{"formula": "surface reaction Mo(C2H5)Cl3* + H* ⟶ MoCl3* + C2H6* on the Mo(110) slab", "xc": "RPBE//rev-vdW-DF2", "remark": "this method puts whole depositions too far uphill; a bond is so stretched that an adsorbate may be little more than its pieces", "reaction energy (each species adsorbed separately) [eV]": 0.46}
{"formula": "Ru2 cluster adsorbed on Si(111) with 1 ML H (H to top Si atom ratio of 1:1)", "case": "putative global minimum, including any reaction with the surface", "xc": "r2SCAN+rVV10", "remark": "it reacts with the surface, and a lower structure may well be missing", "shortest Ru-Ru distance within the cluster [Å]": 2.73, "shortest distance to a surface H atom [Å]": 1.72, "net Hirshfeld spin moment on the cluster [μB]": 0.0, "adhesion energy against the free cluster frozen in this shape (positive if bound) [eV]": 7.40}
{"formula": "elementary step RuCl2(CO)3* + * → RuCl(CO)3* + Cl* on RuAl(100) with Al termination", "xc": "rev-vdW-DF2", "remark": "this method missed its lab check; it probably has a faster way to split; no saddle, as the path falls straight to the products", "energy of the proposed path's top above the adsorbed reactant [eV]": 0.17, "energy of the proposed path's top relative to the gas-phase reactant [eV]": -4.29}
{"formula": "amorphous Ga-Zn oxide (Ga:Zn = 1:5)", "case": "Zn atom (bonded to 4 O; 3.91 Å from the defect) at interstitial H (charge -1; as H on metal; nearest metals Zn at 1.6 Å, Zn at 1.8 Å, Zn at 2.6 Å, Ga at 2.9 Å and Zn at 3.2 Å)", "xc": "r²SCAN", "remark": "such values missed their lab check; a learned potential made the glass; usually not the lowest form at this charge", "quadrupole coupling C_Q of ⁶⁷Zn [MHz]": 16.3, "field-gradient asymmetry η": 0.42}
{"formula": "gaseous Si(OH)(OEt)⁺", "case": "doublet, cation of: ethoxo(hydroxo)silicon", "xc": "ωB97X-D3(BJ)", "zero-point energy [eV]": 2.324}
{"formula": "α-cristobalite SiO2(101) with 4.9 single silanols per nm²", "case": "reaction O-Hf(NEtMe)3* + O3 → O-Hf(NEtMe)2(NMeCHMe-OOOH)* (oxidant's insertion; following O-H* + Hf(NEtMe)4 → O-Hf(NEtMe)3* + HNEtMe; the grafted Hf is bonded to one O and one OH of the surface), 1.63 nm² cell", "xc": "RPBE//r2SCAN+rVV10", "remark": "not checked against measurements", "reaction energy (from the separated reactants to the product) [eV]": -1.44}
{"formula": "perovskite SrTiO3 with 1 Ba for Sr in 4 formula units", "case": "(001) film at -1% biaxial strain, space group P4mm, pseudocubic axes a ≤ b", "xc": "PBEsol", "remark": "not checked against measurements; for one orientation of the dopants; its symmetry isn't settled", "lattice constant a [Å]": 3.879, "lattice constant b [Å]": 3.879, "lattice constant c [Å]": 3.965, "volume per formula unit [Å³]": 59.66, "mean bond angle at the anions that join octahedra [degrees]": 175.2}
{"formula": "gaseous Se(SiH3)⁺", "case": "triplet, cation of: (silyl)selenium", "xc": "ωB97X-D3(BJ)", "Hirshfeld charge on the Se atom [e]": 0.57, "Hirshfeld charge on the silyl ligand [e]": 0.42, "Hirshfeld spin population on the Se atom": 1.85, "Hirshfeld spin population on the silyl ligand": 0.14}
{"formula": "polar orthorhombic (Pca21) ZrO2 with Al on 6.25% of the cation sites and Ta on 6.25% of the cation sites", "case": "stress-free, one quasi-random Zr28Al2Ta2O64 cell, single domain, axis 1 the long one and 3 along the polarization as counted from fluorite", "xc": "HSE06", "remark": "not checked against measurements", "piezoelectric constant d33 [pm/V]": -2.5, "piezoelectric constant d31 [pm/V]": -11.5, "piezoelectric constant d32 [pm/V]": -2.1, "piezoelectric constant d15 [pm/V]": -10.5, "piezoelectric constant d24 [pm/V]": 9.0, "piezoelectric constant d33,f of a clamped film (along c) [pm/V]": -5.04}
{"formula": "Tc + Hf system (two neutral atoms in free space)", "case": "ΔE = E_pair − ΣE_atom, lowest electronic state identified", "xc": "scalar-relativistic Hartree-Fock", "remark": "not checked against measurements", "interaction energy (0.35 Å apart) [eV]": 10346.9, "interaction energy (0.4 Å apart) [eV]": 7080.1, "interaction energy (0.45 Å apart) [eV]": 4951.4, "interaction energy (0.5 Å apart) [eV]": 3473.2, "interaction energy (0.6 Å apart) [eV]": 1823.2, "interaction energy (0.7 Å apart) [eV]": 1033.8}
{"formula": "free-standing rutile (P42/mnm) TiO2(110) slab with 6 cation layers", "case": "clean surface", "xc": "r2SCAN+rVV10", "remark": "not checked against measurements", "surface energy (mean of both faces) [J/m2]": 0.9, "magnitude of the difference between its faces' vacuum levels [eV]": 0.00}
{"formula": "slab model of the monoclinic ZrO2 (-111) surface (P21/c, free-standing, 5 cation layers)", "case": "44 Å² surface cell, 1 × (one O swapped for 2 Cl) on each of the top and bottom faces", "xc": "r2SCAN+rVV10", "remark": "not checked against measurements", "spacing between cation layers 1 and 2 (counted from the surface, mean of both faces) [Å]": 3.143, "spacing between cation layers 2 and 3 (counted from the surface, mean of both faces) [Å]": 3.170}
{"formula": "monoclinic hafnium(IV) oxide", "sg": "P2_1/c", "case": "diffusion of the S_O-V_O complex, path: the lowest for long-range travel within one plane, charge 0", "xc": "r²SCAN", "remark": "not checked against measurements", "migration barrier [eV]": 3.03}
{"formula": "gas-phase reaction ZrCl3(NHiPr) → ZrHCl3 + HN=CMe2", "xc": "transition-state theory on ωB97M(2)//PBE0-D3(BJ)", "remark": "not checked against measurements; the saddle lies below the separated products", "log10 of the high-pressure rate constant in s⁻¹ (200 °C)": -5.1, "log10 of the high-pressure rate constant in s⁻¹ (300 °C)": -1.0, "log10 of the high-pressure rate constant in s⁻¹ (400 °C)": 1.2}
{"formula": "β-Ga2O3", "sg": "C2/m", "case": "C on O's site next to C on O's site, charge -1, spin 1/2, on the O site with 3 Ga at a mean 1.87 Å and the O site with 3 Ga at a mean 1.87 Å, about C2h symmetry, nucleus: O with 3 Ga at 1.85 to 1.94 Å, 3.39 Å from the atom with the most spin, mean of 4 alike", "xc": "HSE06", "principal ¹⁷O hyperfine value (smallest in size) [MHz]": -0.70, "principal ¹⁷O hyperfine value (middle in size) [MHz]": -0.76, "principal ¹⁷O hyperfine value (largest in size) [MHz]": -4.94, "core-polarization part of the isotropic ¹⁷O hyperfine coupling [MHz]": 0.95}
{"formula": "SiH2(NHtBu)2 adsorbed on hydroxylated α-Al2O3(0001), with 15.3 bridging OH per nm²", "case": "coverage 0.73 per nm², intact", "xc": "r2SCAN+rVV10", "deformation energy of the surface [eV]": 0.06, "deformation energy of the adsorbate [eV]": 0.17, "interaction energy of the deformed adsorbate and surface [eV]": -1.21, "nonlocal dispersion term of the adsorption energy [eV]": -0.61}
{"formula": "AuAl", "sg": "P21/m", "xc": "TASK", "remark": "not checked against measurements", "Fermi surface area summed over both spins [Å⁻²]": 22.3, "mean Fermi velocity [×10⁵ m/s]": 12.7, "density of states at the Fermi level [states/(eV atom)]": 0.198}
{"formula": "gaseous CH2NHMe", "case": "name: methylaminomethyl radical", "xc": "binary-encounter-Bethe (BEB) theory on Hartree-Fock orbitals with an ωB97M-V threshold", "remark": "not checked against measurements", "electron energy at the peak of the ionization cross section [eV]": 76}
{"formula": "CH3CH2CH3(ads) → CH3CH2CH2(ads) + H(ads) on the Ru(0001) surface", "xc": "RPBE//rev-vdW-DF2", "remark": "the reactant is unbound in this method, so this means little", "activation barrier from the adsorbed reactant [eV]": 0.97}
{"formula": "InGaZnO4 in the amorphous state", "case": "O atom (bonded to 2 Ga and 1 Zn; 3.26 Å from the defect) at an O vacancy (charge 0; the missing O was bonded to 1 In and 2 Zn; nearest metals Zn at 1.9 Å, In at 1.9 Å, Zn at 2.3 Å, Ga at 2.8 Å and Ga at 3.0 Å)", "xc": "LAK on r2SCAN geometries", "remark": "such values missed their lab check; a learned potential made the glass", "quadrupole coupling C_Q of ¹⁷O [MHz]": 5.85}
{"formula": "Zn_i in amorphous MgAl2O4", "case": "charge 0 e, most stable site in each amorphous cell, cell-averaged", "xc": "r²SCAN", "remark": "not checked against measurements; a learned potential made the glass", "solution energy (against bulk Zn) [eV]": 2.03, "solution energy (against a free Zn atom) [eV]": 0.56}
{"formula": "amorphous Si3N4, surface groups: 4.3 NH2/nm² + 4.3 NH/nm²", "case": "CF3C2H4SH adsorbed, supercell area 1.16 nm², p_gas = 10 Pa", "xc": "transition-state theory on HSE06-D3(BJ)//r2SCAN+rVV10", "remark": "not checked against measurements; one patch of a glass that a learned potential made; the slab has a lower form", "log10 of the equilibrium fractional coverage by the intact molecule, ignoring reactions (250 °C)": -5.9}
{"formula": "gas-phase dissociative ionization e⁻ + BH2(NEtMe) → BH2 + NEtMe⁺ (rearranged) + 2 e⁻", "xc": "CCSD(T)//ωB97X-D3(BJ)", "remark": "not checked against measurements", "thermochemical threshold energy at 0 K [eV]": 10.86}
{"formula": "SiH3OC(CH3)(CHC(CH3)(O)) adsorbed on Si-terminated CoSi2(111)", "xc": "optB88-vdW//rev-vdW-DF2", "remark": "the same calculation in rev-vdW-DF2 missed its lab check; a lower, chelated state may have been missed", "adsorption energy (negative if bound) [eV]": -1.25, "formation energy (against CH4(g), H2O(g), SiH4(g) and H2(g)) [eV]": 3.75}
{"formula": "bare GaP(001)(2×4) mixed-dimer surface", "case": "reaction Zn(CH3)2(g) → ZnCH3* + CH3* (dissociative adsorption; ZnCH3 goes to the P atom and CH3 to the Ga atom) at the two atoms of one dimer (bare Ga and bare P), surface cell area 2.36 nm²", "xc": "RPBE//r2SCAN+rVV10", "remark": "not checked against measurements", "adsorption energy before reaction (negative if bound) [eV]": 0.24, "reaction energy (from the separated reactants to the product) [eV]": -0.76}
{"formula": "Ge + Hf system (two neutral atoms in free space)", "case": "lowest state found, head-on (180° c.m. scattering), c.m. energies", "xc": "scalar-relativistic LDA", "remark": "not checked against measurements; lacks spin-orbit coupling, which matters here", "distance of closest approach (at 1 eV) [Å]": 1.805, "distance of closest approach (at 3 eV) [Å]": 1.735, "distance of closest approach (at 10 eV) [Å]": 1.581, "distance of closest approach (at 30 eV) [Å]": 1.373, "distance of closest approach (at 100 eV) [Å]": 1.116}
{"formula": "bond-breaking step that turns adsorbed AlBr3 into adsorbed AlBr2 plus bromine adatom on Al/Sc-terminated Al3Sc(111)", "xc": "rev-vdW-DF2", "remark": "this method puts whole depositions too far uphill", "reaction energy (each species adsorbed separately) [eV]": -0.21}
{"formula": "zinc-blende InP", "sg": "F-43m", "case": "interstitial As, with the pure elements as reservoirs", "xc": "HSE06", "remark": "a lower state may be missing; the guest may have taken a host atom's site; not checked against measurements", "formation energy with Fermi level in mid gap [eV]": 3.21, "most stable charge with Fermi level in mid gap [e]": 1, "formation energy with Fermi level at valence band top (charge +1) [eV]": 2.50, "formation energy with Fermi level at valence band top (charge 0) [eV]": 3.30}
{"formula": "amorphous In-Ga-Zn oxide (In:Ga:Zn = 1:1:2)", "case": "Zn atom (bonded to 4 O; 3.75 Å from the defect) at interstitial H (charge -1; as a hydroxyl; nearest metals Zn at 2.5 Å, Zn at 2.6 Å, Ga at 2.9 Å, In at 3.4 Å and Ga at 3.5 Å)", "xc": "r²SCAN", "remark": "such values missed their lab check; a learned potential made the glass; metals trap two of the electrons, and in HSE06 such forms are almost never as stable as charge +1", "quadrupole coupling C_Q of ⁶⁷Zn [MHz]": 14.9, "field-gradient asymmetry η": 0.22}
{"formula": "platinum monosilicide (PtSi)", "sg": "Pnma", "case": "native Pt interstitial (Pt_i)", "xc": "PBEsol + defect scattering theory", "remark": "not checked against measurements; the crystal distorts easily, so it may depend on the cell; may depend on the cell's size; may not be converged with the cell's size", "residual resistivity in the dilute limit (averaged over directions) [μΩ cm per at.%]": 25.3, "residual resistivity in the dilute limit (along a) [μΩ cm per at.%]": 27.3, "residual resistivity in the dilute limit (along b) [μΩ cm per at.%]": 19.4, "residual resistivity in the dilute limit (along c) [μΩ cm per at.%]": 29.2}
{"formula": "an isolated pair of neutral N and Sn atoms", "case": "lowest electronic state found", "xc": "scalar-relativistic r2SCAN", "highest occupied orbital energy (1.6 Å apart) [eV]": -6.69, "highest occupied orbital energy (1.8 Å apart) [eV]": -6.10}
{"formula": "added carbon atom in amorphous TaN", "case": "in one cell, at the most stable site, with nearby atoms Ta 2.11, Ta 2.16, Ta 2.16, Ta 2.19, Ta 2.27, Ta 2.31 Å away, without zero-point energy", "xc": "r²SCAN", "remark": "not checked against measurements; a most stable site has a host atom moved to another place, and a lower one may have been missed; a learned potential made the glass", "solution energy at the most stable site (per atom, from diamond) [eV]": -0.62}